Compound & Symmetry & System & Theory & Remark & Result \\
\hline
In6AlP5Sb2 & P1 & arsenic substituting for antimony (As(Sb)) (site 1 of 2), substitution level 1/4 & r²SCAN & - & ΔE_sub -0.52 eV \\
Nb4MoCN4 & P3m1 & tantalum substituting for niobium (Ta(Nb)) (site 2 of 4), substitution level 1/16 & r²SCAN & - & ΔE_sub -0.02 eV \\
Ga4NP2As(11-20) slab & P3m1 & 5.6 Å thick & LDA & - & computed minimum vertical band gap 0.922 eV \\
Nb2CSSe & - & neutral niobium monovacancy (V(Nb)) (6-fold site) in a sheet, supercell of 35 atoms & r²SCAN & doubtful & workfunction 5.36 eV \\
SrLaFeSnO6 & Pc & zinc substituting for iron (Zn(Fe)), substitution level 1/4 & HSE & not the ground state & computed widest band gap in the vicinity of the Fermi level 2.845 eV; computed highest occupied to lowest unoccupied eigenvalue gap 0.000 eV; total magnetization of the cell 14 μB; largest atomic spin magnetic moment 4.084 μB \\
ZnAl2O4 spinel & - & selenium substituting for aluminum (Se(Al)), substitution level 1/16 & r2SCAN+rVV10 & - & total magnetization of the cell 1 μB; largest atomic spin magnetic moment 0.375 μB \\
ScHfRuCo & F-43m & (110) surface, 8.9 Å film & optB86b-vdW & - & workfunction 4.35 eV \\
La3Pd4Ga4 & Immm & - & PET-MAD-S 1.6 (machine-learned potential) & doubtful: it relaxed to a cell whose proportions differ from the given one's by over 8% & formation energy from the elements -0.88 eV per atom \\